First-principles data

Crystal & System & Functional & Remark & Result \\
\hline
(111) surface of silicon with every outermost atom terminated by a single hydrogen atom & etch step (*Si)3Si(OCH3) + H2O(g) → (*Si)2Si(OCH3)(OH) + *SiH (H2O breaking the Si-Si back bond), 1.15 nm² slab model & transition-state theory on HSE06-D3(BJ)//r²SCAN+rVV10 with a ωB97M-V cluster correction & r2SCAN+rVV10 missed its lab check on barriers & log10(r/s⁻¹) for barrier crossing per vacant site from the gas at 1 Torr and 25 °C -26.3; log10(r/s⁻¹) for barrier crossing per vacant site from the gas at 1 Torr and 250 °C -14.0; log10(r/s⁻¹) for barrier crossing per vacant site from the gas at 1 Torr and 600 °C -7.3; log10(k/s⁻¹) for barrier crossing from the adsorbed state at 25 °C -20.8; log10(k/s⁻¹) for barrier crossing from the adsorbed state at 250 °C -7.1 \\
clean (2×2)-reconstructed GaAs(111)A surface & reaction AsH3(g) → AsH2* + H* (dissociative adsorption; AsH2 goes to the Ga atom and H to the As atom) at two bonded surface atoms (bare Ga and bare As), lateral cell area of 1.66 nm² & transition-state theory on rev-vdW-DF2//r²SCAN+rVV10 & r2SCAN+rVV10 missed its lab check on barriers & log10(rate/s⁻¹) per free site from the gas at 1 Torr, 400 °C -3.1; log10(rate/s⁻¹) per free site from the gas at 1 Torr, 550 °C -2.0; log10(rate/s⁻¹) per free site from the gas at 1 Torr, 700 °C -1.3; log10(k/s⁻¹) from the adsorbed state at 400 °C 4.8; log10(k/s⁻¹) from the adsorbed state at 550 °C 6.1; log10(k/s⁻¹) from the adsorbed state at 700 °C 7.1 \\
β-Si3N4(0001) with 6.0 NH2 and 6.0 NH per nm² & etch step (*N)Si(OH)3 + H2O(g) → *NH + Si(OH)4(g) (H2O breaking the last Si-N back bond, with a neighbouring group of the surface as the proton's relay; once the site has reacted with 2 H2O), 1.50 nm² cell & transition-state theory on RPBE//r²SCAN+rVV10 & r2SCAN+rVV10 missed its lab check on barriers; a lower path may exist & log10(r/s⁻¹) for barrier crossing per vacant site from the gas at 1 Torr and 25 °C -13.6; log10(r/s⁻¹) for barrier crossing per vacant site from the gas at 1 Torr and 250 °C -5.6; log10(r/s⁻¹) for barrier crossing per vacant site from the gas at 1 Torr and 600 °C -1.2; log10(k/s⁻¹) for barrier crossing from the adsorbed state at 25 °C -6.3; log10(k/s⁻¹) for barrier crossing from the adsorbed state at 250 °C 3.1 \\
α-quartz SiO2(0001) with 9.7 geminal silanols per nm² & reaction O-H* + AlMe3 → O-AlMe2* + CH4 (first ligand exchange), 1.44 nm² cell & transition-state theory on rev-vdW-DF2//r²SCAN+rVV10 & r2SCAN+rVV10 missed its lab check on barriers & log10(rate/s⁻¹) per free site from the gas at 1 Torr, 100 °C 3.6; log10(rate/s⁻¹) per free site from the gas at 1 Torr, 200 °C 2.6; log10(rate/s⁻¹) per free site from the gas at 1 Torr, 300 °C 2.0; log10(rate/s⁻¹) per free site from the gas at 1 Torr, 400 °C 1.6; log10(k/s⁻¹) from the adsorbed state at 100 °C 6.7; log10(k/s⁻¹) from the adsorbed state at 200 °C 7.9 \\
(110) surface of germanium with every outermost atom terminated by a single fluorine atom & etch step (*Ge)(*GeF)GeF2 + H2O(g) → (*Ge)GeF2(OH) + *GeHF (H2O breaking the Ge-Ge chain bond; once the site has reacted with 1 F2), 1.36 nm² slab model & transition-state theory on RPBE//r²SCAN+rVV10 & r2SCAN+rVV10 missed its lab check on barriers & log10(r/s⁻¹) for barrier crossing per vacant site from the gas at 1 Torr and 25 °C -17.3; log10(r/s⁻¹) for barrier crossing per vacant site from the gas at 1 Torr and 250 °C -9.3; log10(r/s⁻¹) for barrier crossing per vacant site from the gas at 1 Torr and 600 °C -4.9; log10(k/s⁻¹) for barrier crossing from the adsorbed state at 25 °C -8.7 \\
bare Re(0001) surface & etch step CH3F(g) → CH3 (on 3 Re) + F (on 3 Re) (CH3F breaking its C-F bond), A = 1.05 nm² per surface cell & transition-state theory on RPBE//r²SCAN+rVV10 & not checked against measurements & log10(rate/s⁻¹) per free site, from the gas at 1 Torr and 25 °C -19.0; log10(rate/s⁻¹) per free site, from the gas at 1 Torr and 250 °C -9.2; log10(rate/s⁻¹) per free site, from the gas at 1 Torr and 600 °C -3.7 \\
HfF₄(100) & ligand transfer F* + HCOOH → HCOO* + HF, which hands HCOO to a top Hf atom (originally bonded to 6 F), A = 1.52 nm² per surface cell & transition-state theory on HSE06-D3(BJ)//r²SCAN+rVV10 & r2SCAN+rVV10 missed its lab check on barriers; the products lie above the transition state & log10(rate/s⁻¹) per free site, from the gas at 1 Torr and 350 °C 2.2; log10(k/s⁻¹) from the adsorbed state at 150 °C -2.1; log10(k/s⁻¹) from the adsorbed state at 250 °C 0.7; log10(k/s⁻¹) from the adsorbed state at 350 °C 2.6 \\
monoclinic ZrO₂(001) bearing 7.5 bridging OH per nm² (hydroxylated) & reaction O-AlMe(OiPr)* + H2O → O-Al(OH)(OiPr)* + CH4 (co-reactant's ligand exchange; following O-H* + AlMe2(OiPr) → O-AlMe(OiPr)* + CH4; the grafted Al is bonded to two O and one OH of the surface), lateral cell size 1.07 nm² & transition-state theory on r²SCAN+rVV10 & this method missed its lab check on barriers & log10(r/s⁻¹) per free site from the gas at 1 Torr and 200 °C 3.4; log10(r/s⁻¹) per free site from the gas at 1 Torr and 300 °C 3.0; log10(r/s⁻¹) per free site from the gas at 1 Torr and 400 °C 2.8; log10(k/s⁻¹) from the adsorbed state at 100 °C 2.1; log10(k/s⁻¹) from the adsorbed state at 200 °C 4.2; log10(k/s⁻¹) from the adsorbed state at 300 °C 5.6 \\
clean (111)B surface of InAs with 2×2 reconstruction & reaction In(CH3)3(g) → In(CH3)2* + CH3* (dissociative adsorption) at two atoms of one trimer (bare As and bare As), lateral cell area of 1.92 nm² & transition-state theory on rev-vdW-DF2//r²SCAN+rVV10 & r2SCAN+rVV10 missed its lab check on barriers & log10(rate/s⁻¹) per free site from the gas at 1 Torr, 400 °C -4.0; log10(rate/s⁻¹) per free site from the gas at 1 Torr, 550 °C -3.2; log10(rate/s⁻¹) per free site from the gas at 1 Torr, 700 °C -2.6; log10(k/s⁻¹) from the adsorbed state at 400 °C 4.7; log10(k/s⁻¹) from the adsorbed state at 550 °C 6.1; log10(k/s⁻¹) from the adsorbed state at 700 °C 7.1 \\
otherwise H-covered 3C-SiC(001)-2×1 & reaction H(g) + CH3* → CH2* + H2(g) (abstraction by a radical) at a surface Si atom, a neighbouring Si bears H, 1.52 nm² cell & transition-state theory on HSE06-D3(BJ)//r²SCAN+rVV10 & r2SCAN+rVV10 missed its lab check on barriers; a lower path may exist & log10(rate/s⁻¹) per free site from the gas at 1 Torr, 1100 °C 4.6; log10(rate/s⁻¹) per free site from the gas at 1 Torr, 1350 °C 4.8; log10(rate/s⁻¹) per free site from the gas at 1 Torr, 1600 °C 4.9 \\
bare rutile GeO2(110) & etch step CF4(g) → CF3 (on 1 O) + F (on 1 Ge) (CF4 breaking its C-F bond), 1.07 nm² cell & transition-state theory on HSE06-D3(BJ)//r²SCAN+rVV10 & not checked against measurements; sensitive to the slab's thickness & log10(r/s⁻¹) for barrier crossing per vacant site from the gas at 1 Torr and 25 °C -30.6; log10(r/s⁻¹) for barrier crossing per vacant site from the gas at 1 Torr and 250 °C -16.6; log10(r/s⁻¹) for barrier crossing per vacant site from the gas at 1 Torr and 600 °C -9.0; log10(k/s⁻¹) for barrier crossing from the adsorbed state at 25 °C -24.4; log10(k/s⁻¹) for barrier crossing from the adsorbed state at 250 °C -8.8; log10(k/s⁻¹) for barrier crossing from the adsorbed state at 600 °C -0.5 \\
(1̄11)-oriented β-ZrF₄ surface & ligand transfer F* + SnCl4 → Cl* + SnFCl3, which hands Cl to a top Zr atom (originally bonded to 6 F), A = 1.80 nm² per surface cell & transition-state theory on HSE06-D3(BJ)//r²SCAN+rVV10 & r2SCAN+rVV10 missed its lab check on barriers; a lower path may exist; the products lie above the transition state; the saddle may be that of another motion & log10(rate/s⁻¹) per free site, from the gas at 1 Torr and 150 °C -2.0; log10(rate/s⁻¹) per free site, from the gas at 1 Torr and 250 °C -1.6; log10(rate/s⁻¹) per free site, from the gas at 1 Torr and 350 °C -1.3; log10(k/s⁻¹) from the adsorbed state at 150 °C 2.4; log10(k/s⁻¹) from the adsorbed state at 250 °C 4.1; log10(k/s⁻¹) from the adsorbed state at 350 °C 5.3 \\
amorphous HfO₂ surface with an OH density of 6.7 nm⁻² & etch step *Hf + *OH + HCl(g) → *Hf-Cl + H2O(g) (HCl turning OH into H2O), A = 1.19 nm² per surface cell & transition-state theory on HSE06-D3(BJ)//r²SCAN+rVV10 & not checked against measurements; a barrierless path may exist; a higher saddle may lie on the way; a lower path may exist; one patch of a glass that a learned potential made; the products lie above the transition state; the saddle covers only a later part of the step & log10(rate/s⁻¹) per free site, from the gas at 1 Torr and 600 °C 4.5; common logarithm of k in s⁻¹ from the starting state of the path, 25 °C 11.2; common logarithm of k in s⁻¹ from the starting state of the path, 250 °C 11.6; common logarithm of k in s⁻¹ from the starting state of the path, 600 °C 11.8 \\
H-terminated diamond(001)-(2×1) & reaction NH2(g) + H* → NH3(g) (abstraction by a radical) at a surface C atom, lateral cell area of 1.01 nm² & transition-state theory on rev-vdW-DF2//r²SCAN+rVV10 & r2SCAN+rVV10 missed its lab check on barriers & log10(rate/s⁻¹) per free site from the gas at 1 Torr, 700 °C 4.3; log10(rate/s⁻¹) per free site from the gas at 1 Torr, 900 °C 4.3; log10(rate/s⁻¹) per free site from the gas at 1 Torr, 1100 °C 4.3 \\
bare Au(111) surface & reaction TiCl4 → TiCl3* + Cl* (dissociative adsorption), lateral cell area of 1.16 nm² & transition-state theory on r²SCAN+rVV10 & this method missed its lab check on barriers & log10(rate/s⁻¹) per free site from the gas at 1 Torr, 100 °C 2.6; log10(rate/s⁻¹) per free site from the gas at 1 Torr, 200 °C 2.4; log10(rate/s⁻¹) per free site from the gas at 1 Torr, 300 °C 2.2; log10(rate/s⁻¹) per free site from the gas at 1 Torr, 400 °C 2.2; log10(k/s⁻¹) from the adsorbed state at 100 °C 5.1; log10(k/s⁻¹) from the adsorbed state at 200 °C 6.6 \\
clean (2×2)-reconstructed InN(0001) with indium adatoms & reaction PH3(g) → PH2* + H* (dissociative adsorption; PH2 goes to the In rest atom and H to the In adatom) at an adatom and the nearest rest atom (bare In and bare In), lateral cell area of 1.30 nm² & transition-state theory on rev-vdW-DF2//r²SCAN+rVV10 & r2SCAN+rVV10 missed its lab check on barriers; its electronic state is in doubt & log10(rate/s⁻¹) per free site from the gas at 1 Torr, 400 °C 3.1; log10(rate/s⁻¹) per free site from the gas at 1 Torr, 550 °C 3.0; log10(rate/s⁻¹) per free site from the gas at 1 Torr, 700 °C 3.0 \\